| formula | space group | case | method | result |
|---|---|---|---|---|
| La₂CuSn₆ | Amm2 | - | DFT-r2SCAN | net magnetic moment μ 0.00 Bohr magnetons per atom |
| Sc₃RhAl₃Si₂ | P6̄2m | (101̄0) surface | DFT-r2SCAN | WF 3.45 eV |